First-principles data

At the LAK on r²SCAN geometries level, an O atom (bonded to 4 Zn; 3.85 Å from the defect) at interstitial H (charge -1; as H on metal; nearest metals Zn at 1.8 Å, In at 2.0 Å, Zn at 2.8 Å, Zn at 3.0 Å and In at 3.0 Å) in amorphous indium-zinc oxide (1:2 In:Zn) (remark: such values missed their lab check; a learned potential made the glass; usually not the lowest form at this charge; the sign means little, as η is near 1) shows a NQCC C_Q for ¹⁷O of 1.88 MHz.
According to rev-vdW-DF2, RuO₄ adsorbed on the Ru(10-15) surface precovered with 5.9 × 10^14 Si atoms/cm² (in-plane cell area 1.35 nm²) has a net QTAIM charge on the adsorbate of -2.88 e, a ΔΦ (after minus before adsorption) of 0.34 eV and an ω_max of the adsorbate (harmonic) of 670 1/cm.
At the rev-vdW-DF2 level, RhOCp adsorbed on Rh(100) (remark: a bond is so stretched that an adsorbate may be little more than its pieces) shows a minimum Rh(ads)-Rh(surf) bond distance of 2.58 Å, a nearest surface Rh distance from adsorbate C of 2.10 Å, a nearest surface Rh distance from adsorbate O of 1.89 Å, a d_max(C-C) within the adsorbate of 1.49 Å, a Rh–H bond length in the adsorbate of 1.95 Å and a C–H bond length in the adsorbate of 1.15 Å.
According to RPBE//rev-vdW-DF2, the reaction ScCp2Cl* → Sc(cyclo[CCHCHCHCH])CpCl* + H* on Al/Sc-terminated Al3Sc(111) precovered with 10.3 H per nm² (in-plane cell area 2.03 nm²) (remark: any barrier to entering the layer is left out) has a saddle-point energy with respect to the gaseous reactant of 1.73 eV.
According to r²SCAN ΔSCF on HSE06 geometries, a Si atom (bonded to 4 C at 1.87 to 1.96 Å; 2.5 Å from the defect's centre; 0.7 Å into the 4H-SiC from the interface at the Si face (0001) of 4H-SiC) at interstitial H (charge +1; 1.1 Å into the amorphous SiO2 from the interface at the Si face (0001) of 4H-SiC) in a stack of nitrided SiO2 on the polar faces of 4H-SiC (remark: atoms' shifts narrowly missed their lab check; one small model of the interface; the frozen core made Si's shifts 12% too large in test molecules) has a Si 2p binding energy minus its average over interior sites of the 4H-SiC without the defect of 0.67 eV.
According to RPBE, Al at the coincidence interface of Ir(111) with N-terminated WC-type TaN(0001) (one solute atom per 1.02 nm², matched at 16:13 surface cells, rotated by 13.9°, TaN strained by 2.7% and 2.7%) (remark: the same calculation in r2SCAN missed its lab check; an idealized interface, with no sites tried inside the TaN; the fracture surfaces are metastable) has a Rice-Wang change in cleavage work per impurity atom (negative when embrittling), impurity left on the Ir side of the cleaved interface of 0.31 eV.
At the transition-state theory on HSE06-D3(BJ)//r²SCAN+rVV10 level, the reaction SiH2Cl2(g) + NH2* → NH(SiH2Cl)* + HCl(g) (exchange with a surface group; the two bonds swap partners) at a surface In atom on otherwise H-covered InN(0001) (H on three top atoms in four, a neighbouring In bears H, 1.30 nm² cell) (remark: not checked against measurements; a higher saddle may lie on the way; the products lie above the transition state; the saddle may be that of another motion; the surface rearranged as it relaxed) shows a log10 of the reaction rate per free site in s⁻¹ from the gas at 1 Torr and 550 °C of 4.5, a log10 of the reaction rate per free site in s⁻¹ from the gas at 1 Torr and 700 °C of 4.3, a log10(k/s⁻¹) from an intermediate at 400 °C of -0.7, a log10(k/s⁻¹) from an intermediate at 550 °C of 2.0 and a log10(k/s⁻¹) from an intermediate at 700 °C of 3.8.
At the r²SCAN+rVV10 level, the clean (110) surface of GaAs following HCl adsorption to a coverage of 0.7 molecules/nm² (surface area of 1.35 nm² per cell) shows a pre-modification mean Bader charge of surface As that becomes bonded to 1 added H of -0.63 e, a Q_Bader (mean, after modification) of surface As bonded to 1 added H of -0.30 e, a mean d(As–Ga) of intact back bonds, pre-modification, surface As receiving 1 added H of 2.435 Å and a mean As–Ga back-bond length after modification, intact back bonds of surface As bonded to 1 added H of 2.473 Å.